At the DFT (PBEsol) level, a neutral Ir vacancy in BaIrP [P213] (48-atom cell, from the pure elements) shows a formation energy of 1.4 eV. At the HSE06 hybrid DFT level, a neutral Mg vacancy (V(Mg)) (site 2 of 3) in Mg5CaSe6 [C2/m, no. 12] (36 atoms per supercell, pure elements as reference) (remark: doubtful: it includes the strain energy of another functional's geometry) shows a formation energy of 5.4 eV.